{"compound": "BiTaK2Se6", "space_group": "R3", "method": "DFT (PBEsol)", "remark": "doubtful: the cells may differ in a second way, such as a distortion that only some of them made, so their differences needn't come from the stated change", "volume [Å³/atom]": 28.7}